Ca2BiTaO6 (space group R-3, no. 148)
functional: r²SCAN
lattice parameter a: 5.866 Å
lattice parameter c: 14.16 Å
density: 6.684 g/cm3
nearest-neighbor distance averaged over all atoms: 2.093 Å

TiTa2Mo (space group P4/mmm, no. 123)
functional: GGA-PBEsol
lattice parameter a: 3.200 Å
lattice parameter c: 6.521 Å
density: 12.58 g/cm3
nearest-neighbor distance averaged over all atoms: 2.767 Å